DFT results

crystal	system	method	remark	ΔE$_{TS}$ (vs. separated reactants) [eV]	activation energy from the adsorbed state [eV]	shift of the transition-state energy by the inhibitor, inhibited less uninhibited surface, each at its best site [eV]
amorphous HfO2 with 6.7 OH per nm²	reaction O-H* + HfCl4 → O-HfCl3* + HCl at a full inhibitor layer of benzotriazole (bound by benzotriazole + OH* → C6H4N3* + H2O; 4.2 per nm²), less one molecule per cell,, 1.19 nm² cell	r2SCAN+rVV10	not checked against measurements; an unconfirmed saddle; one patch of a glass that a learned potential made	-0.08	1.05	1.56